First-principles data

r2SCAN on HSE06 geometries gives Zn on Al's site next to Zn on Al's site in wurtzite AlN (P63mc) (charge +1, spin 3/2, about Cs symmetry, nucleus: N with 2 Al at 1.86 to 1.92 Å and 2 Zn at 1.99 Å, 3.27 Å from the atom with the most spin) (remark: in a test radical the isotropic part was over 25% off the all-electron value) a ¹⁴N isotropic hyperfine coupling constant of 9.29 MHz and a ¹⁴N anisotropic hyperfine constant b (A∥ = a + 2b) of 6.13 MHz.